According to PET-OMat-S (machine-learned potential), CaBa₂As₂ (Cmc2₁) has a formation energy from the elements of -1.12 eV atom⁻¹. According to HSE06, Al₅AgTi₄ (P4/mmm) has a calculated energy band gap of 0.00 eV.